Q: What does r²SCAN give for YSc₂MgGa₄ (R3̄m, No. 166)?
A: The Y 4d PDOS at EF (states/eV/Y atom) is 0.64, the Sc 3d PDOS at EF (states/eV/Sc atom) is 0.80, the Ga 4s PDOS at EF (states/eV/Ga atom) is 0.060 and the Ga 4p PDOS at EF (states/eV/Ga atom) is 0.29.

Task: estimate the r2SCAN+U+rVV10 shifted to the HSE06 gap result for Fe(H₃PO₄)₂(H₂PO₄)₂ (P1̄, No. 2).
Answer: optical absorption edge at 1 μm⁻¹ (direct transitions only) 6.90 eV, calculated excess of the optical onset over the energy gap 2.48 eV, optical absorption edge at 10 μm⁻¹ (direct transitions only) 8.59 eV, optical absorption coefficient for vertical transitions at a wavelength of 589 nm 0.00 per μm and ideal solar cell efficiency for a 0.5 μm thick absorber with direct absorption only 0.0 %